* wurtzite GaN with 12.5% Sr and 12.5% Ge on the cation sublattice, zero stress, one Ga36Sr6Ge6N48 special quasirandom structure (SQS), single-domain: LDA (remark: not checked against measurements) piezoelectric tensor component e33 0.80 C/m², piezoelectric tensor component e31 -0.35 C/m², piezoelectric tensor component e15 -0.34 C/m², e31,f -0.61 C/m²
* w-GaN:Sc with Sc at 45.8% of cation sites, zero stress, one Ga26Sc22N48 special quasirandom structure (SQS), single-domain: HSE (remark: not checked against measurements) piezoelectric tensor component e33 2.07 C/m², piezoelectric tensor component e31 -0.55 C/m², piezoelectric tensor component e15 -0.20 C/m², e31,f -1.92 C/m²
* vacancy-compensated Be-doped Pca2₁ Hf0.5Zr0.5O2, Be on 3.12% of cation sites and vacancies on 1.56% of O sites, (111) thin film under +2% epitaxial strain, equal biaxial, one Zr16Hf15BeO63 SQS supercell, single-domain, Cartesian 1 along the longest lattice vector of the polar cell, 3 along +P with fluorite as the zero of polarization: r²SCAN (remark: not checked against measurements) piezoelectric tensor component e33 -1.10 C/m², piezoelectric tensor component e31 -2.19 C/m², piezoelectric tensor component e32 -1.69 C/m², piezoelectric tensor component e15 -0.18 C/m², piezoelectric tensor component e24 0.88 C/m²
* vacancy-compensated Al-doped Pca2₁ HfO2, Al on 6.25% of cation sites and vacancies on 1.56% of O sites, (001) thin film under -2% epitaxial strain, equal biaxial, one Hf30Al2O63 SQS supercell, single-domain, Cartesian 1 along the longest lattice vector of the polar cell, 3 along +P with fluorite as the zero of polarization: r²SCAN (remark: not checked against measurements) piezoelectric tensor component e33 -0.58 C/m², piezoelectric tensor component e31 -1.00 C/m², piezoelectric tensor component e32 -1.45 C/m², piezoelectric tensor component e15 -0.13 C/m², piezoelectric tensor component e24 0.96 C/m²
* vacancy-compensated Yb-doped Pca2₁ HfO2, Yb on 12.5% of cation sites and vacancies on 3.12% of O sites, 0 GPa, Hf28Yb4O62 quasirandom supercell, single configuration, single domain, 1-axis on the long axis, 3-axis on the polarization vector as defined from cubic fluorite: GGA-PBEsol (remark: not checked against measurements) piezoelectric tensor component e33 -0.58 C/m², piezoelectric tensor component e31 0.10 C/m², piezoelectric tensor component e32 -0.97 C/m², piezoelectric tensor component e15 0.26 C/m², piezoelectric tensor component e24 0.70 C/m²
* w-Al0.83Sc0.17N:In with In at 8.33% of cation sites, zero stress, one Al36Sc8In4N48 special quasirandom structure (SQS), single-domain: GGA-PBEsol (remark: not checked against measurements) piezoelectric tensor component e33 1.89 C/m², piezoelectric tensor component e31 -0.68 C/m², piezoelectric tensor component e15 -0.33 C/m², e31,f -1.55 C/m²
* polar orthorhombic (Pca21) HfO2 with Sr on 3.12% of the cation sites and compensating vacancies on 1.56% of the O sites, (001) film at -3% biaxial strain, one quasi-random Hf31SrO63 cell, single domain, axis 1 the long one and 3 along the polarization as counted from fluorite: r²SCAN (remark: not checked against measurements; functionals disagree widely) piezoelectric tensor component e33 -0.41 C/m²
* wurtzite AlN with 16.7% Zn and 16.7% Zr on the cation sublattice, (0001) film, -3% biaxial strain, one Al32Zn8Zr8N48 SQS, single-domain: GGA-PBEsol (remark: not checked against measurements) piezoelectric tensor component e33 1.50 C/m², piezoelectric tensor component e31 -0.81 C/m², piezoelectric tensor component e15 -0.61 C/m², e31,f -1.41 C/m²
* w-GaN:B with B at 4.17% of cation sites, (0001) film, -2% biaxial strain, one Ga46B2N48 SQS, single-domain: LDA (remark: not checked against measurements) piezoelectric tensor component e33 0.56 C/m², piezoelectric tensor component e31 -0.65 C/m², piezoelectric tensor component e15 -0.41 C/m², e31,f -0.78 C/m²
* wurtzite AlN with Mg on 25% of the cation sites and Sn on 25% of the cation sites, stress-free, one quasi-random Al24Mg12Sn12N48 cell, single domain: HSE (remark: not checked against measurements) piezoelectric tensor component e33 1.56 C/m², piezoelectric tensor component e31 -0.60 C/m², piezoelectric tensor component e15 -0.38 C/m², e31,f -1.14 C/m²
* polar orthorhombic ZrO2 (space group Pca2₁), film orientation (101), biaxial strain -3%, domain state: single, tensor axes: 1 = long axis, 3 = P direction from the fluorite reference: LDA (remark: not checked against measurements) piezoelectric tensor component e33 -2.47 C/m², piezoelectric tensor component e31 -1.11 C/m², piezoelectric tensor component e32 -2.52 C/m², piezoelectric tensor component e15 -0.17 C/m², piezoelectric tensor component e24 0.73 C/m²
* vacancy-compensated Ba-doped Pca2₁ ZrO2, Ba on 3.12% of cation sites and vacancies on 1.56% of O sites, (111) thin film under -3% epitaxial strain, equal biaxial, one Zr31BaO63 SQS supercell, single-domain, Cartesian 1 along the longest lattice vector of the polar cell, 3 along +P with fluorite as the zero of polarization: GGA-PBEsol (remark: not checked against measurements) piezoelectric tensor component e33 -2.88 C/m², piezoelectric tensor component e31 -1.22 C/m², piezoelectric tensor component e32 -2.57 C/m², piezoelectric tensor component e15 -0.14 C/m², piezoelectric tensor component e24 0.77 C/m²
* w-Al0.67Sc0.33N:B with B at 16.7% of cation sites, (0001) film, -1% biaxial strain, one Al24Sc16B8N48 SQS, single-domain: r2SCAN+rVV10 (remark: not checked against measurements) piezoelectric tensor component e33 2.13 C/m², piezoelectric tensor component e31 -0.69 C/m², piezoelectric tensor component e15 -0.26 C/m², e31,f -1.88 C/m²
* w-GaN:Sc with Sc at 16.7% of cation sites, (0001) film, +1% biaxial strain, one Ga40Sc8N48 SQS, single-domain: GGA-PBEsol (remark: not checked against measurements) piezoelectric tensor component e33 1.40 C/m², piezoelectric tensor component e31 -0.41 C/m², piezoelectric tensor component e15 -0.22 C/m², e31,f -0.95 C/m²
* wurtzite AlN with Y on 16.7% of the cation sites, stress-free, one quasi-random Al40Y8N48 cell, single domain: LDA (remark: not checked against measurements) piezoelectric tensor component e33 1.98 C/m², piezoelectric tensor component e31 -0.81 C/m², piezoelectric tensor component e15 -0.43 C/m², e31,f -1.69 C/m²
* w-AlN:Sb with Sb at 8.33% of cation sites, zero stress, one Al44Sb4N48 special quasirandom structure (SQS), single-domain: r²SCAN (remark: not checked against measurements) piezoelectric tensor component e33 0.74 C/m², piezoelectric tensor component e31 -0.49 C/m², piezoelectric tensor component e15 -0.09 C/m², e31,f -0.70 C/m²
* polar orthorhombic (Pca21) HfO2 with Ce on 12.5% of the cation sites, with the dopants filling adjacent cation planes in turn, normal to the polar phase's a axis, stress-free, Hf28Ce4O64 cell, single domain, axis 1 the long one and 3 along the polarization as counted from fluorite: GGA-PBEsol (remark: not checked against measurements) piezoelectric tensor component e33 -1.71 C/m², piezoelectric tensor component e31 -1.51 C/m², piezoelectric tensor component e32 -1.58 C/m², piezoelectric tensor component e15 -0.18 C/m², piezoelectric tensor component e24 0.68 C/m²
* polar orthorhombic (Pca21) Hf0.5Zr0.5O2 with Y on 12.5% of the cation sites and compensating vacancies on 3.12% of the O sites, (001) film at -2% biaxial strain, one quasi-random Hf14Zr14Y4O62 cell, single domain, axis 1 the long one and 3 along the polarization as counted from fluorite: r²SCAN (remark: not checked against measurements) piezoelectric tensor component e33 -0.08 C/m², piezoelectric tensor component e31 0.37 C/m², piezoelectric tensor component e32 -1.29 C/m², piezoelectric tensor component e15 0.36 C/m², piezoelectric tensor component e24 0.86 C/m²
* anion-doped polar o-Hf0.5Zr0.5O2 with 6.25% of the anion sites occupied by N and 3.12% of the O sites vacant as charge compensation, 0 GPa, Hf16Zr16O58N4 quasirandom supercell, single configuration, single domain, 1-axis on the long axis, 3-axis on the polarization vector as defined from cubic fluorite: GGA-PBEsol (remark: not checked against measurements; functionals disagree widely) piezoelectric tensor component e33 -0.36 C/m²
* w-GaN:In with In at 16.7% of cation sites, (0001) film, 0% biaxial strain, one Ga40In8N48 SQS, single-domain: LDA (remark: not checked against measurements) piezoelectric tensor component e33 0.90 C/m², piezoelectric tensor component e31 -0.50 C/m², piezoelectric tensor component e15 -0.35 C/m², e31,f -0.75 C/m²
* wurtzite AlN with 16.7% Zn and 16.7% Zr on the cation sublattice, zero stress, one Al32Zn8Zr8N48 special quasirandom structure (SQS), single-domain: r²SCAN (remark: not checked against measurements) piezoelectric tensor component e33 2.01 C/m², piezoelectric tensor component e31 -0.65 C/m², piezoelectric tensor component e15 -0.30 C/m², e31,f -1.56 C/m²
* polar orthorhombic (Pca21) HfO2 with Nb on 6.25% of the cation sites and N on 3.12% of the anion sites, 0 GPa, Hf30Nb2O62N2 quasirandom supercell, single configuration, single domain, 1-axis on the long axis, 3-axis on the polarization vector as defined from cubic fluorite: r²SCAN (remark: not checked against measurements) piezoelectric tensor component e33 -1.30 C/m², piezoelectric tensor component e31 -2.26 C/m², piezoelectric tensor component e32 -1.70 C/m², piezoelectric tensor component e15 -0.40 C/m², piezoelectric tensor component e24 0.72 C/m²
* wurtzite AlN with Be on 25% of the cation sites and Sn on 25% of the cation sites, stress-free, one quasi-random Al24Be12Sn12N48 cell, single domain: LDA (remark: not checked against measurements) piezoelectric tensor component e33 1.72 C/m², piezoelectric tensor component e31 -0.66 C/m², piezoelectric tensor component e15 -0.33 C/m², e31,f -1.25 C/m²
* w-GaN:Dy with Dy at 33.3% of cation sites, zero stress, one Ga32Dy16N48 special quasirandom structure (SQS), single-domain: r²SCAN (remark: not checked against measurements) piezoelectric tensor component e33 1.63 C/m², piezoelectric tensor component e31 -0.61 C/m², piezoelectric tensor component e15 -0.32 C/m², e31,f -1.46 C/m²